- bare W(110), ordered monolayer of the sulfonic acid C6H6O3S (R-SO3H → RSO3* + ½ H2, R = phenyl), 3.54 molecules per nm², 1 per cell: rev-vdW-DF2 (remark: this kind of calculation missed its lab check; such tilts were far too large) tilt of the tails from the surface normal 1 degrees
- interstitial H near the interface of Si<sub>3</sub>N<sub>4</sub> on the polar faces of GaN, in Si<sub>3</sub>N<sub>4</sub> (amorphous), d = 2.5 Å from interface 2 with GaN(000-1), N face, bonded to 1 N and to 1 Si in charge states +1 and -1, respectively: HSE06 (remark: one site in one model; one charge is only metastable; the H stays a proton, with its electrons on the stack's own atoms; this method missed its lab check; includes rebonding) vertical level above valence band of GaN (charge 0 to +1) 1.74 eV, relaxation energy after the vertical transition (charge 0 to +1) 2.37 eV, mass-weighted displacement ΔQ between the charge states (+1/0) 5.8 amu^½ Å
- amorphous 5:1:3 indium-gallium-zinc oxide, O atom (bonded to 2 In and 1 Zn at 1.86 to 2.07 Å), quenched sample no. 4, free of defects: r²SCAN with semicore states (remark: such values missed their lab check; a learned potential made the glass) quadrupole coupling C_Q of ¹⁷O 4.00 MHz
- amorphous 2:3:1 indium-gallium-zinc oxide, In atom (bonded to 6 O; to 5 O without the defect; 3.58 Å from the defect) at an O vacancy holding two H (charge 0; as two H on metals; the missing O was bonded to 2 In, 1 Ga and 1 Zn; nearest metals In at 1.8 Å, Ga at 2.1 Å, Zn at 2.4 Å, In at 2.4 Å and In at 3.4 Å): HSE06 on r²SCAN geometries (remark: such values missed their lab check, which had only other elements; a learned potential made the glass) quadrupole coupling C_Q of ¹¹⁵In 315 MHz
- Ge(100)-(2×1), with one Cl on each dimer atom, etch step (*Ge)2GeCl2 + HCl(g) → (*Ge)GeCl3 + *GeH (HCl breaking the Ge-Ge back bond; once the site has reacted with 1 HCl), 1.28 nm² cell: HSE06-D3(BJ)//r²SCAN+rVV10 with a ωB97M-V cluster correction (remark: r2SCAN+rVV10 missed its lab check on barriers; includes the strain of a crowded layer) activation barrier (from the adsorbed state) 1.89 eV, transition-state energy (relative to the separated reactants) 1.71 eV, reverse barrier 1.85 eV, overall barrier (largest rise from any state to a later one) 1.89 eV
- the aqueous equilibrium [WO(O2)(OH)2(H2O)2] ⇌ [WO2(O2)(OH)]⁻ + 2 H2O + H⁺, ligand, in any protonation state: peroxide: ωB97M-V/SMD//B3LYP-D4 with 12 explicit outer waters (remark: this method missed its lab check; the method's mean absolute error on like measurements is 1.6 log units) pKa at 25 °C 5.3, standard Gibbs energy of reaction at 25 °C 30.5 kJ/mol
- gaseous CuCl(vtms), name: chloro(vinyltrimethylsilane)copper: ωB97M-V without VV10//ωB97X-D3(BJ) (remark: not checked against measurements) mean static electronic polarizability 18.4 Å³
- alpha-quartz SiO2 in P3221, Te on O's site, net spin 2 μB at charge +2 and 1 μB at charge +1, in a metastable form at charge +2: HSE06 mass-weighted displacement ΔQ between the charge states (+2/+1) 8.97 amu^½ Å, largest displacement of an atom between the charge states (+2/+1) 1.12 Å
- reaction AsOF<sub>2</sub>(g) + e⁻ → AsOF⁺(g) + F⁻(g) + e⁻: CCSD(T)//ωB97X-D3(BJ) (remark: not checked against measurements) thermochemical threshold energy at 0 K 10.48 eV
- isolated neutral Pd–Hf atom pair, sign convention: + for a positive Hf end, state: lowest found: scalar-relativistic r²SCAN dipole moment (0.8 Å apart) 3.36 D, dipole moment (0.9 Å apart) 3.51 D, dipole moment (1 Å apart) 3.50 D, dipole moment (1.1 Å apart) 3.24 D, dipole moment (1.2 Å apart) 2.82 D, dipole moment (1.3 Å apart) 1.94 D
- gaseous MnCpF, name: (cyclopentadienyl)fluoromanganese: binary-encounter-Bethe (BEB) theory on Hartree-Fock orbitals with an ωB97M-V threshold (remark: not checked against measurements; its ionization threshold is unsure; Hartree-Fock's electronic state may differ from DFT's) electron-impact ionization rate coefficient (Maxwellian electrons, kT = 2 eV) 5e-16 m³/s, electron-impact ionization rate coefficient (Maxwellian electrons, kT = 3 eV) 3.3e-15 m³/s, electron-impact ionization rate coefficient (Maxwellian electrons, kT = 5 eV) 1.8e-14 m³/s, electron-impact ionization rate coefficient (Maxwellian electrons, kT = 10 eV) 9.2e-14 m³/s
- AuAl2 in Fm-3m, N trapped at a vacancy of Al, N next to 4 Al, one Au atom moved from its own site to a site of Al: PBEsol on rescaled r²SCAN geometries (remark: not checked against measurements) binding energy of interstitial N to the vacancy (positive if they attract, without zero-point energy) 1.48 eV, binding energy of interstitial N to the vacancy (positive if they attract, with zero-point energy from r2SCAN) 1.47 eV